Simulation summary

Within r2SCAN+rVV10, LaY₂ScSe₆ [R3, rhombohedral] is found to have an elastic constant C15 of 3.2 GPa.

Within r2SCAN+rVV10, C7H4AgBrO3 [P21/c] is found to have an elastic constant C46 of -1.4 GPa.

Within r2SCAN meta-GGA, Fe2MnAl [P4mm] is found to have an elastic constant C11 of 146 GPa, an elastic constant C12 of 126 GPa, an elastic constant C13 of 88.0 GPa, an elastic constant C33 of 156 GPa, an elastic constant C44 of 105 GPa and an elastic constant C66 of 81.5 GPa.

Mn₅Al₂B₂ [Cmce, orthorhombic] was studied in r2SCAN meta-GGA, where its elastic constant C11 equals 202 GPa, its elastic constant C12 equals 79.4 GPa, its elastic constant C13 equals 78.2 GPa, its elastic constant C22 equals 281 GPa, its elastic constant C23 equals 19.9 GPa and its elastic constant C33 equals 265 GPa.

scandium monogermanide [Pnma, orthorhombic] was studied in r2SCAN meta-GGA, where its elastic constant C11 equals 168 GPa, its elastic constant C12 equals 68.2 GPa, its elastic constant C13 equals 50.0 GPa, its elastic constant C22 equals 193 GPa, its elastic constant C23 equals 38.8 GPa and its elastic constant C33 equals 203 GPa.

Within r2SCAN meta-GGA, LaAlSi2 [P-3m1] is found to have an elastic constant C11 of 129 GPa, an elastic constant C12 of 62.5 GPa, an elastic constant C13 of 47.8 GPa, an elastic constant C33 of 134 GPa, an elastic constant C44 of 53.8 GPa and an elastic constant C14 of 13.4 GPa.

Within r2SCAN meta-GGA, Rb₂Au₃ [Immm, orthorhombic] is found to have an elastic constant C11 of 68.6 GPa, an elastic constant C12 of 36.0 GPa, an elastic constant C13 of 17.0 GPa, an elastic constant C22 of 99.0 GPa, an elastic constant C23 of 17.6 GPa and an elastic constant C33 of 45.9 GPa.

Within r2SCAN meta-GGA, YMoSi [Pnma, orthorhombic] is found to have an elastic constant C44 of 102 GPa, an elastic constant C55 of 74.4 GPa and an elastic constant C66 of 97.3 GPa.